When SnSiO4 [P2] is calculated with GGA-PBE (remark: doubtful: this method may have relaxed the cell to another structure than the given one), the volume is 15.1 Å³ per atom.